Simulation summary

Pb6SnS7 in R-3; DFT (PBEsol); K_0 60 GPa
CuLa4O7 in C2/m; DFT (PBEsol); K_0 129 GPa
PdK2H6 in Fm-3m; DFT (PBEsol); K_0 17 GPa
Cu3Ag7 in P4/mmm; EAM (force field); K_0 113 GPa
Sn2In4Au3 in I-4m2; PET-OMat-S (machine-learned potential); K_0 45 GPa
Ni2Nb4S8Te3Se in P1; rVV10; K_0 39 GPa
IrTaGe in F-43m; DFT (PBEsol); K_0 216 GPa
VW8Mo4 in R-3m; DFT (PBEsol); K_0 302 GPa
AlWMo2Nb2 in Cm; PET-OMat-S (machine-learned potential); K_0 194 GPa
Ni2Co2Ta3Zr5 in Cm; MACE-MPA-0 (machine-learned potential); K_0 152 GPa
Al2Sc6O in Fm-3m; DFT (PBEsol); K_0 84 GPa
Mg4AlSn in P4/mmm; DFT (PBEsol); K_0 42 GPa
Al3BAs4 in Cm; r2SCAN meta-GGA; K_0 85 GPa
Cu4AuAgI4Br4 in Imm2; GFN1-xTB (tight binding); K_0 23 GPa
TaZr4S10 in C2/m; rVV10; K_0 41 GPa
MgRhPdZn in F-43m; PET-OMAD-S (machine-learned potential); K_0 139 GPa
MoTa2Zr2C5 in Imm2; PET-OMat-S (machine-learned potential); K_0 277 GPa
MoTaS3Se in Cm; rVV10; K_0 54 GPa
CrMnBa2P4O14 in P1; SevenNet-0 (machine-learned potential); K_0 47 GPa
TaAgPt3 in Cm; EAM (force field); K_0 173 GPa
Te4BiAs3Cl4 in Cm; PET-MAD-S 1.6+D3(BJ) (machine-learned potential); K_0 26 GPa
ZnAgCr4Te2Se6 in R3m; PET-OMat-S (machine-learned potential); K_0 62 GPa
AgAsO2 in C2; MACE-MPA-0 (machine-learned potential); K_0 18 GPa
ZrTi2Te6 in P-31m; rev-vdW-DF2; K_0 34 GPa
CoCdLi2N2 in Cm; r2SCAN meta-GGA (remark: doubtful: a missing or small moment may come from starting with too little spin, or none); K_0 73 GPa
Pt5Rh7 in C2/m; PET-MAD-S 1.6 (machine-learned potential); K_0 244 GPa
VWGe4 in C2/m; PET-MAD-S 1.6 (machine-learned potential); K_0 156 GPa
Al2Si2TeSe in P2/m; r²SCAN+rVV10; K_0 35 GPa
YLiPo2 in R-3m; DFT (PBEsol); K_0 33 GPa
Ni3Rh in Pmmn; PET-OMat-S (machine-learned potential); K_0 208 GPa
Zn3PtPd3Mn in Pmmm; DFT (PBEsol); K_0 173 GPa
Fe7Co in P-6m2; SevenNet-l3i5 (machine-learned potential); K_0 232 GPa